First-principles data

r²SCAN+SOC run on Nb6AlGa in Pm-3 finished: density of states N(E) averaged over approximately E_F ± 0.2 eV = 1.324 states/eV per atom
LAK run on InAl4AsPSb3 in P1, P1 ordering, 80% unlike pairs finished: theoretical electronic band gap = 1.29 eV